DFT results

Calculations on HfZr2TiO8 [Cm] (at 12 GPa) with HSE yield a computed smallest valence-to-conduction band gap at the same k-point of 4.787 eV.